Within rev-vdW-DF2, the reaction Ti(NH2)(HF)F3* → Ti(NH2)F3* + HF* on N/Ti-terminated TiN(100) (remark: freeing the products takes more than this barrier; a reactant or product has no intact minimum) is found to have a r(Ti···F) of the scissile bond in the transition structure of 3.31 Å, an imaginary frequency of the transition state (magnitude, rigid slab) of 33 cm^-1, a Q_ads^TS (Bader, net) of -0.81 e and a zero-point energy contribution to the forward activation barrier of 0.00 eV.